Cs3NiO2(O2)2 (No. 2) was studied in r²SCAN0, where its bandgap calculated with the r²SCAN0 hybrid functional equals 3.47 eV.
Within r²SCAN0, Rb3Co3F14 (P-1) is found to have a bandgap calculated with the r²SCAN0 hybrid functional of 5.32 eV.